First-principles data

When PtSnS<sub>4</sub> (No. 156) (SL with (m, n) = (2, 2)) is calculated with DFT (LDA), the computed VBM–CBM gap is 0.42 eV. Experiment gives unstrained HfSiO4 (amorphous) a band gap of 6.0 eV. We ran TASK on zircon-type HfSiO<sub>4</sub> (+2% biaxial strain in (110), no Poisson relaxation) and found that its computed VBM–CBM gap is 6.62 eV. We ran SCAN+rVV10 on IrV<sub>8</sub> (No. 139) and found that its computed VBM–CBM gap is 0.00 eV. We ran DFT (LDA) on CaHOI (No. 186) (at p = 1.5 GPa) and found that its computed VBM–CBM gap is 3.17 eV. We ran hybrid DFT (HSE06) on Al<sub>4</sub>Ta<sub>2</sub>Ti (No. 139) and found that its computed VBM–CBM gap is 0.00 eV. We ran hybrid DFT (HSE06) on Ga<sub>4</sub>Sr<sub>3</sub> (No. 71) and found that its computed VBM–CBM gap is 0.00 eV. We ran HSE12 on ordered Mg<sub>0.6</sub>Hg<sub>0.4</sub>Se (No. 160) and found that its computed VBM–CBM gap is 1.60 eV. When BaSrZrNbO6 (F-43m) is calculated with DFT (LDA), the computed VBM–CBM gap is 0.00 eV. Experimentally, CdLiP (half-Heusler, F-43m) has a band gap of 1.3 eV. We ran HSE12s on CdLiP (No. 166) and found that its computed VBM–CBM gap is 1.69 eV. We ran hybrid DFT (HSE06) on PdV<sub>5</sub> (No. 65) (at p = 3 GPa) and found that its computed VBM–CBM gap is 0.00 eV. When Al<sub>2</sub>GaLa<sub>2</sub>Ge (No. 38) is calculated with hybrid DFT (HSE06), the computed VBM–CBM gap is 0.00 eV. We ran hybrid DFT (HSE06) on Ba<sub>3</sub>SrAsBiO (No. 44) and found that its computed VBM–CBM gap is 1.03 eV.